Computed values

rev-vdW-DF2//r2SCAN+rVV10 run on initially bare amorphous Al2O3, after replacing 5.4 O per nm² by 2 Cl each, removal of one surface atom as AlCl3(g), 1.11 nm² cell (remark: not checked against measurements; a rebuilt layer, which a real surface needn't reach; an upper bound; one patch of a glass that a learned potential made) finished: removal energy (at the easiest site found, with any ligands taken from the surface) = 2.37 eV
rev-vdW-DF2//r2SCAN+rVV10 run on diamond(111), with one H on each top C atom, after replacing 9.1 H per nm² by F, removal of one surface atom as CF(g), lateral cell area of 0.88 nm² (remark: not checked against measurements; an upper bound) finished: removal energy (at the easiest site found, with any ligands taken from the surface) = 9.54 eV
rev-vdW-DF2//r2SCAN+rVV10 run on initially unpassivated ruthenium (10-10) surface with bromine adsorbed to an areal density of 8.7 atoms/nm², removal of one surface atom as RuBr4(g), lateral cell area of 0.92 nm² (remark: not checked against measurements; an upper bound; its electronic state is in doubt; r2SCAN+rVV10's magnetism here may be an artefact) finished: removal energy (at the easiest site found, with any ligands taken from the surface) = 8.35 eV
rev-vdW-DF2//r2SCAN+rVV10 run on initially bare GaN(10-10), after adsorbing 8.1 Cl per nm², removal of one surface atom as GaCl3(g), 0.99 nm² cell (remark: not checked against measurements; a rebuilt layer, which a real surface needn't reach; an upper bound) finished: removal energy (at the easiest site found, with any ligands taken from the surface) = 2.67 eV
RPBE//r2SCAN+rVV10 run on initially clean (100) surface of ZrN after 4.8 N per nm² have each been replaced by 2 O, removal of one surface atom as Zr(g), lateral cell area of 0.84 nm² (remark: not checked against measurements; a rebuilt layer, which a real surface needn't reach; an upper bound) finished: removal energy (at the easiest site found, with any ligands taken from the surface) = 6.66 eV
rev-vdW-DF2//r2SCAN+rVV10 run on H-covered buckled-dimer Si0.5Ge0.5(100)-p(2×2) (9.8 H per nm², starting from the bare surface), removal of one surface atom as SiH2(g), lateral cell area of 1.23 nm² (remark: not checked against measurements; a rebuilt layer, which a real surface needn't reach; an upper bound; one random arrangement of the alloy) finished: removal energy (at the easiest site found, with any ligands taken from the surface) = 3.82 eV
rev-vdW-DF2//r2SCAN+rVV10 run on initially unpassivated rhodium (100) surface with bromine adsorbed to an areal density of 10.5 atoms/nm², removal of one surface atom as RhBr3(g), lateral cell area of 1.15 nm² (remark: not checked against measurements; a rebuilt layer, which a real surface needn't reach; an upper bound; r2SCAN+rVV10's magnetism here may be an artefact) finished: removal energy (at the easiest site found, with any ligands taken from the surface) = 3.03 eV
RPBE//r2SCAN+rVV10 run on Si(100)-(2×1):Br (one Br on each dimer atom) with 6.8 Br per nm² replaced by F, removal of one surface atom as SiF2(g), lateral cell area of 1.18 nm² (remark: not checked against measurements; an upper bound) finished: removal energy (at the easiest site found, with any ligands taken from the surface) = 3.71 eV
rev-vdW-DF2//r2SCAN+rVV10 run on initially clean m-ZrO2(-111) after O → 2 Br exchange at 6.8 O sites per nm², removal of one surface atom as ZrBr4(g), lateral cell area of 1.33 nm² (remark: not checked against measurements; a rebuilt layer, which a real surface needn't reach; an upper bound) finished: removal energy (at the easiest site found, with any ligands taken from the surface) = 0.49 eV
r2SCAN+rVV10 run on Cl-covered In0.5Ga0.5As(110) at a coverage of 8.2 Cl atoms/nm², starting from the clean surface, removal of one surface atom as GaCl3(g), lateral cell area of 1.46 nm² (remark: not checked against measurements; a rebuilt layer, which a real surface needn't reach; an upper bound; the alloy is an ordered stand-in) finished: removal energy (at the easiest site found, with any ligands taken from the surface) = 2.29 eV
rev-vdW-DF2//r2SCAN+rVV10 run on initially bare Au(111), after adsorbing 13.7 Cl per nm², removal of one surface atom as AuCl(g), 0.87 nm² cell (remark: not checked against measurements; a rebuilt layer, which a real surface needn't reach; an upper bound) finished: removal energy (at the easiest site found, with any ligands taken from the surface) = 2.60 eV
RPBE//r2SCAN+rVV10 run on β-phase Si3N4(10-10) with 4.5 NH2 and 4.5 NH per nm² and 1.5 HF per nm² adsorbed on it, removal of one surface atom as NH3(g), lateral cell area of 1.32 nm² (remark: not checked against measurements; an upper bound) finished: removal energy (at the easiest site found, with any ligands taken from the surface) = 0.06 eV
HSE06//r2SCAN+rVV10 run on F-covered GaAs(110) at a coverage of 3.0 F atoms/nm², starting from the clean surface, removal of one surface atom as GaF3(g), lateral cell area of 1.35 nm² (remark: not checked against measurements; a rebuilt layer, which a real surface needn't reach; an upper bound) finished: removal energy (at the easiest site found, with any ligands taken from the surface) = 4.47 eV
RPBE//r2SCAN+rVV10 run on initially unpassivated niobium (110) surface with nitrogen adsorbed to an areal density of 19.6 atoms/nm², removal of one surface atom as Nb(g), lateral cell area of 0.92 nm² (remark: not checked against measurements; an upper bound) finished: removal energy (at the easiest site found, with any ligands taken from the surface) = 7.11 eV
rev-vdW-DF2//r2SCAN+rVV10 run on initially bare Ir(100), after adsorbing 20.4 F per nm², removal of one surface atom as IrF4(g), 1.18 nm² cell (remark: not checked against measurements; a rebuilt layer, which a real surface needn't reach; an upper bound) finished: removal energy (at the easiest site found, with any ligands taken from the surface) = 0.83 eV
rev-vdW-DF2//r2SCAN+rVV10 run on initially unpassivated tantalum (110) surface with oxygen adsorbed to an areal density of 3.3 atoms/nm², removal of one surface atom as Ta(g), lateral cell area of 0.92 nm² (remark: not checked against measurements; an upper bound) finished: removal energy (at the easiest site found, with any ligands taken from the surface) = 9.58 eV